First-principles data

| crystal | system | method | remark | result |
|---|---|---|---|---|
| amorphous Ga-Zn-O with Ga:Zn = 2:1 | O atom (neighbours Ga at 1.89 Å (which has 5 O), Ga at 1.90 Å (4 O), Zn at 2.02 Å (4 O), Zn at 2.09 Å (4 O); 3.89 Å from the defect) at an O vacancy (charge +2; the missing O was bonded to 2 Ga and 2 Zn; nearest metals Ga at 2.1 Å, Ga at 2.3 Å, Zn at 2.4 Å, Zn at 2.7 Å and Ga at 3.6 Å) | DFT-r2SCAN | not checked against measurements; a learned potential made the glass; without the cell's charged background, about 0.2 eV higher per unit of positive charge; with the core hole its sign may differ | initial-state O 1s core-level binding energy shift relative to the O average in the defect-free film 0.15 eV; defect-induced initial-state shift in the O 1s binding energy of the same atom 1.26 eV |
| the product complex of the gas-phase ligand exchange WH(O)2Cl + AlH3 → WH2(O)2 + AlH2Cl | singlet | PW6B95-D3(BJ)//ωB97X-D3(BJ) | not checked against measurements | ΔH_298 with respect to the isolated reactants -162.4 kJ mol⁻¹ |
| Au at the Σ7 (321)[-111] symmetric tilt grain boundary in bcc Mo | one solute atom per 0.93 nm² | DFT-r2SCAN | only its sign was checked against measurements | Rice-Wang embrittlement energy per solute atom, signed negative for embrittlers and positive for cohesion enhancers, solute at its lowest-energy site on either fracture surface -1.15 eV; ΔW_sep (solute at its lowest-energy fracture-surface site) -0.20 J/m^2 |
| gaseous MnOBr | name: bromooxomanganese | binary-encounter-Bethe (BEB) theory on G0W0 levels//ωB97X-D3(BJ) | not checked against measurements; spin-contaminated | σ_max (total electron-impact ionization) 9.17 Å²; E(σ_max) for electron-impact ionization 78 eV |